Relaxed structures from a DFT study of Zr on Mo's site beside an adatom of H in free-standing monolayer 2H-MoTe2

They can include metastable forms and reference structures, such as a clean host or a free molecule. Learned potentials proposed many of the starting structures, and made any amorphous part.

A slab (HMo35Te72Zr, net moment 1 μB), relaxed in r2SCAN+rVV10:
109
Lattice="21.2375 0 0 -10.6187 18.3922 0 0 0 20" pbc="T T F"
Te 0.013 2.154 8.1
Te 8.765 17.304 8.14
Te 3.536 2.044 8.215
Te 7.079 2.044 8.209
Te 10.612 2.047 8.208
Te 14.138 2.054 8.206
Te 17.645 2.081 8.157
Te -1.783 5.104 8.22
Te 1.781 5.133 8.205
Te 5.309 5.115 8.204
Te 8.843 5.114 8.204
Te 12.375 5.118 8.201
Te 15.909 5.125 8.205
Te -3.537 8.175 8.201
Te -0.001 8.177 8.203
Te 3.539 8.184 8.2
Te 7.075 8.177 8.204
Te 10.613 8.182 8.21
Te 14.154 8.18 8.204
Te -5.297 11.23 8.209
Te -1.76 11.236 8.202
Te 1.771 11.24 8.205
Te 5.303 11.236 8.208
Te 8.846 11.244 8.203
Te 12.391 11.244 8.204
Te -7.028 14.269 8.171
Te -3.518 14.299 8.207
Te 0.01 14.303 8.206
Te 3.535 14.309 8.206
Te 7.039 14.274 8.176
Te 10.626 14.329 8.246
Te -8.741 17.315 8.156
Te -5.267 17.361 8.203
Te -1.75 17.368 8.198
Te 1.77 17.372 8.199
Te 5.305 17.386 8.223
Zr 0.017 0.049 10
Mo 3.606 -0.001 9.999
Mo 14.139 0.012 10.001
Mo 17.698 0.059 10.001
H 19.335 1.103 10.001
Mo 19.431 3.034 10
Mo 1.77 3.099 10
Mo 5.308 3.075 10
Mo 8.846 3.072 10
Mo 12.378 3.08 10
Mo 15.914 3.078 10
Mo 0.001 6.138 10
Mo 7.078 6.137 10
Mo 10.612 6.135 10
Mo 14.14 6.138 10
Mo 17.679 6.14 10
Mo 3.548 6.153 10
Mo -1.768 9.196 10
Mo 1.769 9.198 10.001
Mo 5.305 9.196 10.001
Mo 8.838 9.205 10.001
Mo 12.391 9.204 10
Mo 15.931 9.186 10
Mo -7.068 12.259 10
Mo -3.522 12.253 10
Mo 0.005 12.258 10.001
Mo 3.535 12.265 10.001
Mo 7.073 12.263 10.001
Mo 10.617 12.251 10
Mo -8.734 15.273 9.999
Mo -5.297 15.306 9.999
Mo -1.752 15.33 10
Mo 1.774 15.335 10.001
Mo 5.314 15.315 10.002
Mo 8.748 15.287 10.001
Mo -3.504 18.383 10
Mo 0.009 18.39 10.001
Te 3.536 2.044 11.783
Te 7.078 2.044 11.791
Te 10.612 2.048 11.793
Te 14.138 2.055 11.796
Te 17.645 2.082 11.845
Te -1.783 5.104 11.78
Te 1.78 5.133 11.795
Te 5.309 5.115 11.796
Te 8.843 5.113 11.796
Te 12.375 5.118 11.799
Te 15.909 5.125 11.796
Te -3.537 8.175 11.799
Te -0.001 8.176 11.798
Te 3.539 8.183 11.801
Te 7.075 8.177 11.797
Te 10.614 8.182 11.79
Te 14.154 8.18 11.797
Te -5.297 11.23 11.791
Te -1.761 11.236 11.799
Te 1.771 11.239 11.798
Te 5.303 11.236 11.795
Te 8.847 11.244 11.799
Te 12.392 11.244 11.796
Te -7.028 14.269 11.828
Te -3.519 14.299 11.792
Te 0.009 14.303 11.795
Te 3.535 14.309 11.797
Te 7.04 14.274 11.827
Te 10.627 14.329 11.754
Te -8.741 17.315 11.842
Te -5.268 17.361 11.795
Te -1.751 17.368 11.802
Te 1.769 17.372 11.803
Te 5.305 17.386 11.78
Te 0.014 2.153 11.9
Te 8.767 17.304 11.861

A slab (HMo35Te72Zr, net moment 1 μB), relaxed in HSE06:
109
Lattice="21.0747 0 0 -10.5374 18.2512 0 0 0 20" pbc="T T F"
Te 0.009 2.14 8.109
Te 3.507 2.028 8.224
Te 7.024 2.027 8.219
Te 10.53 2.03 8.218
Te 14.029 2.036 8.216
Te 17.512 2.063 8.168
Te -1.772 5.068 8.224
Te 1.765 5.094 8.213
Te 5.268 5.075 8.214
Te 8.775 5.073 8.214
Te 12.279 5.077 8.211
Te 15.787 5.085 8.214
Te -3.511 8.113 8.209
Te -0.002 8.113 8.213
Te 3.51 8.12 8.21
Te 7.019 8.113 8.214
Te 10.53 8.118 8.221
Te 14.044 8.115 8.212
Te -5.257 11.142 8.219
Te -1.747 11.149 8.212
Te 5.259 11.147 8.218
Te 1.756 11.152 8.215
Te 8.775 11.156 8.212
Te 12.296 11.156 8.212
Te -6.969 14.155 8.173
Te -3.491 14.188 8.217
Te 0.007 14.192 8.217
Te 3.504 14.197 8.217
Te 6.977 14.16 8.178
Te -8.666 17.175 8.162
Te -5.226 17.226 8.214
Te -1.737 17.234 8.207
Te 1.753 17.237 8.208
Te 5.257 17.248 8.228
Te 8.689 17.168 8.151
Te 10.542 14.217 8.261
Zr 0.022 0.044 10
Mo 3.581 0 10
Mo 14.029 0.007 10.003
Mo 17.547 0.054 10.001
H 19.176 1.099 10
Mo 5.266 3.05 10.001
Mo 8.777 3.048 10.003
Mo 19.279 3.022 10
Mo 1.759 3.079 10
Mo 12.282 3.054 10.002
Mo 15.792 3.053 10.001
Mo -0.004 6.089 10.001
Mo 3.519 6.106 10.002
Mo 7.024 6.089 10.003
Mo 10.53 6.086 10.002
Mo 14.031 6.091 10.001
Mo 17.544 6.093 10.001
Mo -1.757 9.124 10.002
Mo 1.755 9.126 10.003
Mo 5.263 9.123 10.004
Mo 8.768 9.134 10.003
Mo 12.297 9.133 10.002
Mo 15.808 9.113 10.001
Mo -7.014 12.165 10.001
Mo -3.496 12.159 10.002
Mo 0.004 12.163 10.004
Mo 3.506 12.169 10.005
Mo 7.015 12.169 10.003
Mo 10.535 12.15 10.002
Mo -8.653 15.146 10
Mo -5.258 15.183 10.001
Mo -1.74 15.212 10.003
Mo 1.757 15.217 10.004
Mo 5.272 15.196 10.003
Mo 8.663 15.16 10.001
Mo -3.477 18.24 10.002
Mo 0.008 18.248 10.003
Te 10.543 14.218 11.741
Te 3.506 2.028 11.777
Te 7.023 2.027 11.785
Te 10.53 2.031 11.788
Te 14.03 2.037 11.789
Te 17.512 2.063 11.833
Te -1.772 5.068 11.777
Te 1.764 5.093 11.789
Te 5.267 5.074 11.79
Te 8.775 5.073 11.792
Te 12.28 5.077 11.793
Te 15.787 5.085 11.789
Te -3.512 8.112 11.794
Te -0.003 8.111 11.791
Te 3.51 8.119 11.797
Te 7.02 8.113 11.793
Te 10.531 8.118 11.784
Te 14.044 8.115 11.791
Te -5.257 11.142 11.785
Te -1.749 11.148 11.794
Te 5.26 11.148 11.79
Te 1.755 11.151 11.793
Te 8.776 11.156 11.794
Te 12.296 11.156 11.791
Te -6.97 14.155 11.828
Te -3.492 14.188 11.788
Te 0.007 14.192 11.791
Te 3.505 14.198 11.792
Te 6.979 14.161 11.827
Te -8.666 17.175 11.838
Te -5.227 17.226 11.789
Te -1.738 17.234 11.799
Te 1.753 17.239 11.799
Te 5.258 17.25 11.777
Te 0.009 2.141 11.891
Te 8.689 17.168 11.851

A slab (HMo35Te72Zr, charge +2, net moment 1 μB), relaxed in HSE06:
109
Lattice="21.0747 0 0 -10.5374 18.2512 0 0 0 20" pbc="T T F"
Te 7.025 2.018 8.146
Te 10.536 2.027 8.121
Te 14.041 2.019 8.13
Te 0.01 2.156 8.123
Te -1.768 5.112 8.103
Te 1.766 5.119 8.106
Te 5.266 5.064 8.149
Te 8.778 5.062 8.135
Te 12.29 5.064 8.133
Te 15.799 5.067 8.134
Te -3.526 8.112 8.134
Te -0.005 8.112 8.15
Te 3.517 8.115 8.136
Te 7.027 8.102 8.123
Te 10.535 8.103 8.137
Te 14.04 8.101 8.119
Te -5.276 11.139 8.14
Te -1.761 11.15 8.128
Te 5.263 11.138 8.138
Te 8.775 11.141 8.138
Te 12.292 11.143 8.147
Te 1.748 11.151 8.126
Te -7.001 14.164 8.123
Te -0.004 14.185 8.128
Te 3.504 14.185 8.144
Te 6.989 14.155 8.114
Te -8.646 17.162 8.13
Te -5.221 17.215 8.106
Te -1.749 17.234 8.14
Te 1.745 17.232 8.133
Te 5.221 17.215 8.104
Te 8.683 17.169 8.136
Te 3.496 2.012 8.189
Te 17.566 2.02 8.17
Te -3.521 14.19 8.165
Te 10.537 14.19 8.177
Mo 10.539 0.012 9.923
Mo 5.272 3.031 9.942
Mo 8.788 3.028 9.926
Mo 12.286 3.03 9.921
Mo 15.785 3.041 9.926
Mo -1.786 3.162 9.938
Mo -3.508 6.082 9.925
Mo 0.001 6.062 9.932
Mo 3.495 6.087 9.931
Mo 7.023 6.089 9.927
Mo 10.533 6.074 9.922
Mo 14.046 6.088 9.922
Mo -1.772 9.131 9.924
Mo 1.762 9.135 9.924
Mo 5.281 9.109 9.925
Mo 8.769 9.116 9.926
Mo 12.302 9.111 9.926
Mo 15.781 9.107 9.924
Mo -3.515 12.144 9.93
Mo 10.527 12.144 9.939
Mo -7.02 12.17 9.938
Mo -0.006 12.16 9.924
Mo 3.501 12.15 9.924
Mo 7.017 12.161 9.93
Mo 8.7 15.116 9.945
Mo -5.295 15.227 9.948
Mo -1.742 15.206 9.928
Mo 1.741 15.203 9.924
Mo 5.275 15.208 9.93
Mo -3.519 18.23 9.936
Mo 3.509 18.237 9.924
Mo 6.907 18.205 9.937
Zr 0.053 0.001 9.962
Mo 1.788 3.175 9.952
Mo -8.706 15.104 9.966
Mo -6.869 18.207 9.967
Te 3.508 2.032 11.723
Te 7.04 2.023 11.721
Te 10.542 2.028 11.724
Te 14.036 2.02 11.716
Te 17.553 2.025 11.698
Te 5.271 5.077 11.717
Te 8.783 5.064 11.713
Te 12.29 5.062 11.709
Te 15.795 5.07 11.713
Te -3.527 8.114 11.712
Te -0.005 8.122 11.703
Te 3.517 8.124 11.717
Te 7.027 8.103 11.727
Te 10.534 8.098 11.711
Te 14.042 8.096 11.727
Te -5.266 11.124 11.719
Te -1.756 11.147 11.723
Te 5.258 11.135 11.714
Te 8.767 11.131 11.725
Te 12.291 11.128 11.721
Te 1.747 11.152 11.721
Te -3.502 14.18 11.708
Te 0 14.183 11.722
Te 3.498 14.183 11.707
Te 10.52 14.172 11.725
Te -1.732 17.233 11.717
Te 1.745 17.232 11.712
Te 0 2.232 11.789
Te -1.778 5.13 11.761
Te 1.77 5.144 11.771
Te -6.974 14.124 11.784
Te 6.975 14.145 11.756
Te -5.17 17.215 11.797
Te 5.206 17.214 11.756
Te 8.644 17.152 11.759
H 0.595 0.017 11.897
Te -8.505 17.08 11.855

A slab (HMo35Te72Zr, charge +1, net moment 2 μB), relaxed in HSE06:
109
Lattice="21.0747 0 0 -10.5374 18.2512 0 0 0 20" pbc="T T F"
Te 7.027 2.026 8.14
Te 10.534 2.028 8.119
Te 14.044 2.022 8.118
Te 0.003 2.139 8.105
Te -1.763 5.112 8.1
Te 1.768 5.093 8.139
Te 5.27 5.063 8.141
Te 8.781 5.066 8.123
Te 12.293 5.067 8.128
Te 15.804 5.071 8.126
Te -3.52 8.116 8.132
Te 0 8.113 8.138
Te 3.514 8.114 8.121
Te 7.025 8.102 8.124
Te 10.536 8.108 8.131
Te 14.045 8.108 8.116
Te -5.272 11.147 8.136
Te 1.747 11.148 8.121
Te 5.261 11.137 8.126
Te 8.776 11.144 8.127
Te 12.293 11.149 8.142
Te -1.76 11.152 8.12
Te -7.002 14.171 8.122
Te -3.517 14.194 8.149
Te -0.007 14.187 8.121
Te 3.5 14.184 8.128
Te 6.985 14.153 8.1
Te -8.667 17.167 8.109
Te -5.239 17.232 8.144
Te -1.748 17.233 8.12
Te 1.741 17.233 8.121
Te 5.214 17.212 8.089
Te 8.682 17.172 8.127
Te 3.505 2.015 8.187
Te 17.572 2.022 8.169
Te 10.539 14.197 8.177
Mo 10.533 0.002 9.911
Mo 5.28 3.041 9.939
Mo 8.79 3.043 9.917
Mo 12.292 3.029 9.91
Mo 15.783 3.045 9.916
Mo -1.767 3.158 9.932
Mo -3.508 6.083 9.919
Mo -0.012 6.081 9.927
Mo 3.519 6.107 9.926
Mo 7.033 6.082 9.918
Mo 10.534 6.078 9.913
Mo 14.052 6.091 9.913
Mo -1.761 9.136 9.917
Mo 1.764 9.129 9.916
Mo 5.269 9.113 9.915
Mo 8.772 9.124 9.917
Mo 12.303 9.115 9.919
Mo 15.788 9.115 9.917
Mo 10.524 12.145 9.93
Mo -7.02 12.17 9.932
Mo -3.507 12.153 9.922
Mo -0.008 12.162 9.914
Mo 3.503 12.154 9.912
Mo 7.013 12.159 9.917
Mo 8.686 15.121 9.931
Mo -5.28 15.207 9.94
Mo -1.745 15.213 9.918
Mo 1.744 15.204 9.91
Mo 5.266 15.203 9.915
Mo -3.479 18.242 9.927
Mo 3.504 18.238 9.909
Mo 6.898 18.197 9.922
Zr 0.057 0.007 9.964
Mo 1.775 3.105 9.955
Mo -8.708 15.132 9.959
Mo -6.952 18.225 9.971
Te 3.526 2.04 11.73
Te 7.048 2.03 11.714
Te 10.541 2.027 11.705
Te 14.038 2.019 11.704
Te 17.556 2.023 11.678
Te 1.774 5.125 11.733
Te 5.279 5.081 11.713
Te 8.787 5.068 11.708
Te 12.293 5.064 11.695
Te 15.798 5.071 11.704
Te -3.52 8.118 11.702
Te 0 8.125 11.702
Te 3.516 8.126 11.716
Te 7.025 8.104 11.708
Te 10.535 8.103 11.701
Te 14.046 8.102 11.716
Te -5.261 11.134 11.71
Te 5.255 11.137 11.702
Te 8.764 11.136 11.715
Te 12.291 11.134 11.712
Te -1.753 11.151 11.715
Te 1.749 11.152 11.706
Te 6.967 14.143 11.741
Te -3.496 14.185 11.706
Te 0.001 14.187 11.706
Te 3.495 14.183 11.695
Te 10.519 14.18 11.707
Te 8.624 17.148 11.744
Te -5.181 17.229 11.747
Te -1.728 17.231 11.716
Te 1.743 17.232 11.698
Te 5.196 17.21 11.74
Te -0.006 2.213 11.798
Te -1.775 5.13 11.753
Te -6.974 14.134 11.769
Te -8.531 17.097 11.858
H -10.061 18.179 11.911

A slab (HMo35Te72Zr, net moment 1 μB), relaxed in HSE06:
109
Lattice="21.0747 0 0 -10.5374 18.2512 0 0 0 20" pbc="T T F"
Te 7.023 2.027 8.127
Te 10.53 2.027 8.112
Te 14.046 2.021 8.111
Te 0.003 2.135 8.11
Te -1.766 5.124 8.08
Te 1.765 5.097 8.13
Te 5.265 5.063 8.132
Te 8.778 5.068 8.114
Te 12.291 5.066 8.117
Te 15.805 5.068 8.111
Te -3.519 8.12 8.116
Te -0.001 8.122 8.119
Te 3.513 8.12 8.108
Te 7.022 8.108 8.12
Te 10.533 8.107 8.114
Te 14.043 8.111 8.111
Te -5.269 11.15 8.114
Te 5.257 11.141 8.108
Te 12.289 11.148 8.127
Te -1.763 11.158 8.11
Te 1.748 11.153 8.114
Te 8.781 11.151 8.131
Te -7.026 14.178 8.149
Te -3.52 14.194 8.128
Te -0.011 14.191 8.111
Te 3.499 14.183 8.119
Te 7.001 14.166 8.131
Te -8.691 17.18 8.085
Te -5.257 17.238 8.148
Te -1.757 17.232 8.114
Te 1.741 17.231 8.117
Te 5.213 17.21 8.08
Te 8.686 17.174 8.111
Te 3.505 2.014 8.163
Te 17.581 2.012 8.172
Te 10.54 14.2 8.161
Mo 7.054 0.001 9.918
Mo 10.529 0 9.902
Mo 5.275 3.035 9.926
Mo 8.783 3.046 9.906
Mo 12.29 3.03 9.899
Mo 15.784 3.049 9.904
Mo 1.792 3.1 9.936
Mo -1.755 3.181 9.917
Mo -3.511 6.088 9.902
Mo -0.022 6.097 9.91
Mo 3.516 6.117 9.911
Mo 7.028 6.081 9.907
Mo 10.533 6.081 9.901
Mo 14.054 6.086 9.899
Mo -1.76 9.138 9.901
Mo 1.76 9.129 9.903
Mo 5.259 9.125 9.904
Mo 8.78 9.116 9.906
Mo 12.288 9.113 9.906
Mo 15.797 9.125 9.901
Mo 6.994 12.138 9.911
Mo 14.059 12.134 9.918
Mo -3.513 12.16 9.908
Mo -0.01 12.168 9.901
Mo 3.507 12.154 9.903
Mo 10.542 12.158 9.925
Mo 8.747 15.14 9.936
Mo -5.26 15.2 9.928
Mo -1.754 15.206 9.908
Mo 1.74 15.199 9.901
Mo 5.241 15.213 9.91
Mo 3.505 18.24 9.902
Mo 6.901 18.172 9.917
Mo -8.765 15.179 9.958
Zr -10.495 18.224 9.962
Mo -6.992 18.241 9.958
Te 3.522 2.042 11.722
Te 7.042 2.032 11.705
Te 10.537 2.027 11.691
Te 14.041 2.022 11.691
Te 17.567 2.02 11.653
Te -1.777 5.143 11.739
Te 1.767 5.126 11.708
Te 5.272 5.08 11.696
Te 8.783 5.071 11.694
Te 12.293 5.065 11.681
Te 15.801 5.072 11.691
Te -3.52 8.12 11.685
Te -0.003 8.131 11.69
Te 3.512 8.129 11.704
Te 7.021 8.109 11.691
Te 10.533 8.102 11.694
Te 14.046 8.105 11.691
Te -5.258 11.134 11.702
Te 5.249 11.137 11.703
Te 8.769 11.137 11.696
Te 12.294 11.128 11.704
Te -1.757 11.154 11.696
Te 1.747 11.154 11.69
Te -6.993 14.133 11.719
Te 6.977 14.15 11.707
Te -3.5 14.183 11.702
Te -0.005 14.188 11.695
Te 3.49 14.18 11.69
Te 10.524 14.17 11.723
Te -5.202 17.232 11.721
Te -1.738 17.23 11.702
Te 1.741 17.231 11.685
Te 5.191 17.21 11.739
Te -0.008 2.209 11.762
Te 8.62 17.148 11.761
Te -8.552 17.1 11.863
H -10.147 18.05 11.92

A slab (HMo35Te72Zr, net moment 1 μB), relaxed in HSE06:
109
Lattice="21.0747 0 0 -10.5374 18.2512 0 0 0 20" pbc="T T F"
Te 7.027 2.027 8.128
Te 10.533 2.027 8.113
Te 14.049 2.022 8.111
Te 0.006 2.134 8.111
Te -1.762 5.124 8.082
Te 1.768 5.096 8.132
Te 5.269 5.064 8.132
Te 8.782 5.069 8.114
Te 12.295 5.066 8.118
Te 15.808 5.07 8.111
Te -3.515 8.121 8.116
Te 0.003 8.122 8.119
Te 3.516 8.12 8.109
Te 7.026 8.109 8.12
Te 10.536 8.108 8.115
Te 14.046 8.112 8.112
Te 5.261 11.142 8.11
Te 12.293 11.149 8.128
Te -5.265 11.15 8.116
Te -1.759 11.159 8.111
Te 1.752 11.154 8.115
Te 8.785 11.153 8.132
Te -7.02 14.178 8.148
Te -3.516 14.196 8.129
Te -0.007 14.192 8.112
Te 3.504 14.185 8.121
Te 7.005 14.167 8.13
Te -8.687 17.18 8.085
Te -1.754 17.233 8.115
Te 1.745 17.233 8.117
Te 5.217 17.212 8.082
Te 8.688 17.174 8.11
Te 3.509 2.016 8.16
Te 17.584 2.014 8.171
Te 10.544 14.203 8.166
Te -5.256 17.24 8.152
Mo 7.058 0.002 9.919
Mo 10.533 0 9.903
Mo 5.276 3.035 9.926
Mo 8.787 3.046 9.907
Mo 12.294 3.03 9.9
Mo 1.798 3.095 9.936
Mo 15.788 3.051 9.904
Mo -1.751 3.178 9.918
Mo -3.509 6.09 9.902
Mo -0.019 6.099 9.91
Mo 3.52 6.117 9.912
Mo 7.032 6.082 9.907
Mo 10.537 6.081 9.902
Mo 14.057 6.086 9.899
Mo -1.756 9.138 9.902
Mo 1.763 9.13 9.903
Mo 5.263 9.126 9.905
Mo 8.783 9.118 9.907
Mo 12.292 9.115 9.907
Mo 15.802 9.125 9.902
Mo 6.998 12.142 9.912
Mo 14.063 12.135 9.919
Mo -3.509 12.161 9.908
Mo -0.006 12.168 9.902
Mo 3.51 12.156 9.904
Mo 10.545 12.159 9.927
Mo 8.745 15.142 9.938
Mo -5.258 15.198 9.929
Mo -1.751 15.208 9.909
Mo 1.744 15.201 9.902
Mo 5.247 15.215 9.911
Mo 3.508 18.241 9.903
Mo 6.904 18.177 9.918
Mo -8.754 15.18 9.959
Zr -10.494 18.22 9.963
Mo -6.994 18.248 9.959
Te 3.526 2.045 11.725
Te 7.045 2.034 11.705
Te 10.54 2.028 11.691
Te 14.045 2.024 11.691
Te 17.57 2.023 11.655
Te -1.773 5.143 11.737
Te 1.769 5.125 11.706
Te 5.275 5.08 11.696
Te 8.787 5.072 11.695
Te 12.297 5.066 11.682
Te 15.805 5.074 11.691
Te -3.515 8.121 11.686
Te 0.001 8.131 11.69
Te 3.515 8.129 11.704
Te 7.024 8.109 11.691
Te 10.537 8.102 11.694
Te 14.05 8.106 11.692
Te -5.254 11.134 11.702
Te 5.252 11.138 11.703
Te 8.773 11.139 11.697
Te 12.297 11.129 11.706
Te -1.753 11.155 11.696
Te 1.75 11.154 11.69
Te -6.988 14.133 11.723
Te -3.496 14.183 11.703
Te -0.001 14.189 11.696
Te 3.495 14.182 11.69
Te 6.98 14.15 11.711
Te 10.529 14.174 11.722
Te -5.202 17.234 11.72
Te -1.734 17.231 11.704
Te 1.744 17.232 11.686
Te 5.195 17.212 11.739
Te -0.005 2.203 11.762
Te 8.619 17.147 11.765
Te -8.55 17.102 11.864
H -10.177 17.992 11.918

A slab (HMo35Te72Zr, charge -1), relaxed in HSE06:
109
Lattice="21.0747 0 0 -10.5374 18.2512 0 0 0 20" pbc="T T F"
Te 7.027 2.027 8.143
Te 10.542 2.028 8.141
Te 14.056 2.028 8.143
Te 0.004 2.134 8.111
Te -1.76 5.103 8.142
Te 1.768 5.103 8.142
Te 5.271 5.069 8.146
Te 8.785 5.071 8.137
Te 12.298 5.071 8.137
Te 15.812 5.069 8.145
Te -3.508 8.125 8.132
Te 0.004 8.127 8.137
Te 3.516 8.125 8.132
Te 7.028 8.114 8.141
Te 10.542 8.114 8.142
Te 14.054 8.114 8.141
Te -5.257 11.151 8.139
Te -1.75 11.159 8.135
Te 1.758 11.159 8.135
Te 5.265 11.151 8.139
Te -3.502 14.194 8.143
Te 0.004 14.196 8.138
Te 3.511 14.194 8.143
Te -8.684 17.177 8.106
Te -1.745 17.234 8.135
Te 1.754 17.235 8.134
Te 8.693 17.177 8.106
Te 3.501 2.022 8.174
Te 17.582 2.022 8.173
Te 8.787 11.159 8.151
Te 12.296 11.159 8.151
Te -7 14.173 8.15
Te 7.009 14.173 8.15
Te 10.542 14.22 8.199
Te -5.244 17.233 8.156
Te 5.253 17.234 8.156
Mo 7.059 -0.002 9.932
Mo 14.024 -0.001 9.932
Mo 5.278 3.042 9.935
Mo 8.785 3.045 9.925
Mo 12.298 3.045 9.925
Mo 15.806 3.042 9.935
Mo -1.77 3.106 9.943
Mo 1.778 3.106 9.943
Mo -3.514 6.115 9.927
Mo 0.004 6.113 9.93
Mo 3.523 6.115 9.927
Mo 7.032 6.086 9.925
Mo 10.542 6.083 9.924
Mo 14.051 6.086 9.925
Mo -5.258 9.128 9.925
Mo -1.753 9.138 9.924
Mo 1.762 9.138 9.924
Mo 5.266 9.128 9.925
Mo 8.784 9.125 9.929
Mo 12.299 9.125 9.929
Mo -7.002 12.147 9.936
Mo 7.01 12.147 9.936
Mo -3.499 12.165 9.927
Mo 0.004 12.169 9.924
Mo 3.508 12.165 9.927
Mo 10.542 12.161 9.946
Mo -5.246 15.193 9.939
Mo -1.745 15.21 9.927
Mo 1.754 15.21 9.927
Mo 5.255 15.193 9.939
Mo 0.004 18.245 9.925
Mo -8.718 15.169 9.963
Mo 8.726 15.169 9.964
Mo -6.974 18.24 9.954
Mo 6.983 18.24 9.955
Zr 10.541 18.231 9.963
Te 3.515 2.039 11.717
Te 7.037 2.032 11.717
Te 10.542 2.029 11.707
Te 14.046 2.032 11.716
Te 17.568 2.04 11.718
Te -1.764 5.12 11.723
Te 1.773 5.12 11.724
Te 5.274 5.078 11.711
Te 8.786 5.071 11.711
Te 12.297 5.071 11.711
Te 15.809 5.078 11.711
Te -3.507 8.128 11.718
Te 0.004 8.133 11.714
Te 3.515 8.128 11.718
Te 7.026 8.111 11.711
Te 10.542 8.109 11.712
Te 14.057 8.111 11.71
Te -5.248 11.142 11.72
Te 5.256 11.142 11.72
Te 8.78 11.144 11.722
Te 12.303 11.144 11.722
Te -1.747 11.157 11.714
Te 1.755 11.157 11.715
Te -6.976 14.147 11.742
Te 6.984 14.147 11.742
Te -3.49 14.187 11.72
Te 0.004 14.193 11.713
Te 3.498 14.187 11.72
Te 10.542 14.195 11.723
Te -5.211 17.23 11.728
Te -1.737 17.233 11.72
Te 1.745 17.233 11.72
Te 5.219 17.231 11.728
Te 0.004 2.18 11.781
Te -8.598 17.138 11.823
Te 8.604 17.136 11.825
H 10.53 17.792 11.894

A slab (HMo35Te72Zr, charge +2, net moment 1 μB), relaxed in r2SCAN+rVV10:
109
Lattice="21.2375 0 0 -10.6187 18.3922 0 0 0 20" pbc="T T F"
Te 7.08 2.046 8.126
Te 10.621 2.047 8.102
Te 14.162 2.042 8.113
Te 0.007 2.147 8.11
Te 1.784 5.141 8.117
Te 5.315 5.108 8.122
Te 8.854 5.106 8.115
Te 12.391 5.107 8.116
Te 15.932 5.111 8.11
Te -1.774 5.153 8.094
Te -3.542 8.183 8.114
Te 0.006 8.186 8.117
Te 3.548 8.182 8.112
Te 7.085 8.171 8.109
Te 10.623 8.174 8.116
Te 14.159 8.171 8.104
Te -5.303 11.234 8.115
Te -1.764 11.242 8.105
Te 1.766 11.243 8.105
Te 5.309 11.232 8.113
Te 8.856 11.238 8.127
Te 12.388 11.238 8.127
Te -7.055 14.277 8.121
Te -3.537 14.305 8.131
Te 0 14.304 8.105
Te 3.537 14.299 8.125
Te 7.056 14.275 8.107
Te -8.746 17.304 8.098
Te 8.758 17.306 8.107
Te -5.284 17.367 8.134
Te -1.762 17.37 8.113
Te 1.76 17.372 8.114
Te 5.271 17.354 8.093
Te 3.535 2.032 8.156
Te 17.714 2.034 8.154
Te 10.626 14.323 8.171
Mo 7.106 0 9.925
Mo 10.616 0.015 9.911
Mo 1.803 3.136 9.941
Mo 5.313 3.071 9.931
Mo 8.861 3.059 9.914
Mo 12.388 3.054 9.909
Mo 15.92 3.076 9.916
Mo -1.778 3.169 9.929
Mo -3.535 6.137 9.912
Mo -0.004 6.141 9.918
Mo 3.549 6.146 9.918
Mo 7.086 6.135 9.914
Mo 10.621 6.131 9.91
Mo 14.166 6.135 9.909
Mo -1.769 9.208 9.91
Mo 1.78 9.209 9.911
Mo 5.319 9.194 9.912
Mo 8.846 9.187 9.915
Mo 12.402 9.188 9.915
Mo 15.919 9.193 9.911
Mo -7.065 12.244 9.925
Mo -3.527 12.248 9.915
Mo 3.533 12.244 9.911
Mo 0 12.265 9.909
Mo 7.071 12.253 9.92
Mo 10.622 12.257 9.934
Mo -5.312 15.32 9.934
Mo -1.754 15.327 9.915
Mo 1.759 15.326 9.91
Mo 5.314 15.33 9.921
Mo 8.778 15.255 9.947
Mo 6.98 18.348 9.931
Mo 3.535 18.386 9.913
Mo -8.775 15.27 9.962
Zr -10.59 18.363 9.971
Mo -7.019 18.38 9.961
Te 10.626 2.047 11.719
Te 14.155 2.044 11.711
Te 17.699 2.044 11.697
Te 3.55 2.058 11.737
Te 7.095 2.051 11.719
Te 5.321 5.123 11.719
Te 8.858 5.108 11.71
Te 12.392 5.106 11.703
Te 15.928 5.117 11.713
Te -1.783 5.172 11.745
Te 1.787 5.167 11.734
Te -3.541 8.185 11.706
Te 0.005 8.195 11.708
Te 3.547 8.189 11.714
Te 7.083 8.171 11.718
Te 10.624 8.168 11.71
Te 14.162 8.166 11.718
Te -5.291 11.221 11.717
Te -1.759 11.24 11.716
Te 1.765 11.243 11.715
Te 5.3 11.227 11.715
Te 8.845 11.225 11.718
Te 12.394 11.221 11.721
Te -3.519 14.294 11.712
Te 0.004 14.301 11.716
Te 3.527 14.294 11.703
Te 10.616 14.298 11.73
Te -5.235 17.36 11.747
Te -1.745 17.367 11.719
Te 1.757 17.371 11.707
Te 5.244 17.352 11.75
Te -0.001 2.209 11.775
Te -7.024 14.237 11.759
Te 7.03 14.254 11.751
Te 8.679 17.272 11.791
Te -8.622 17.237 11.856
H -10.39 18.006 11.907
